## LaMg2In (P4/mmm)
DFT (r2SCAN) results
La-site Vzz: 6.76 ×10²¹ V/m²
quadrupole asymmetry parameter for lanthanum: 0.00
La NQCC (absolute value): 33.6 MHz
highest ν_NQR(La): 7.21 MHz
Mg-site Vzz: 0.66 ×10²¹ V/m²
quadrupole asymmetry parameter for magnesium: 0.09

## Ba2Pd2Sn (C2/c)
DFT (r2SCAN) results
Ba-site Vzz: -10.8 ×10²¹ V/m²
quadrupole asymmetry parameter for barium: 0.78
Ba NQCC (absolute value): 61.8 MHz
highest ν_NQR(Ba): 33.9 MHz
Pd-site Vzz: 13.2 ×10²¹ V/m²
quadrupole asymmetry parameter for palladium: 0.11